Simulation summary

Within r²SCAN+rVV10, Cs2AgAuBr6 (space group I4/mmm) is found to have a density of 5.31 g/cm³, an energy above competing phases of -11 meV/atom and a cohesive energy of 2.82 eV/atom.

LuCrVO7 (space group R3) was studied in r²SCAN+U, where its density equals 3.30 g/cm³ and its energy above competing phases equals 39 meV/atom.

Within DFT-PBE, beryllium diboride (BeB2) (space group R-3m) is found to have a formation energy of 0.1 eV/atom. As measured, BeB2 (phase not stated) has a formation enthalpy of -15.5 kcal/mol (298 K).

Within r²SCAN+rVV10, CsInBr3 (space group Fm-3m) is found to have a density of 4.38 g/cm³, an energy above competing phases of 22 meV/atom and a cohesive energy of 2.99 eV/atom.